First-principles data

formula, space group, theory, mass per unit volume [g/cm3], decomposition energy ΔEd (compound minus competing phases) [meV/atom], cohesive energy per atom [eV per atom], total DOS at the Fermi energy [per eV per atom]
In3Se4S, Cm, r2SCAN+rVV10, 5.56, 103, 3.28, 0.37